Simulation summary

| Formula | Symmetry | Case | Method | Remark | Result |
|---|---|---|---|---|---|
| AlGaZnO4 | R3m | - | PET-MAD-S 1.6+D3(BJ) (machine-learned potential) | - | mean atomic volume 10.2 Å^3/atom |
| AlCu2ScO4 | No. 164 | - | DFT-PBE | - | B0 147 GPa |
| 2H-carborundum | - | relaxed at 12 GPa from wurtzite | PW91 | doubtful: it includes the strain energy of another functional's geometry | enthalpy relative to the P63mc phase (form 1) 4.07 meV/atom |
| hcp Ru | P63/mmc | +0.5% biaxial strain in the (0001) plane | PET-OMat-S (machine-learned potential) | - | lowest Γ-point phonon frequency excluding acoustic modes (imaginary reported as negative) 189.9 cm-1 |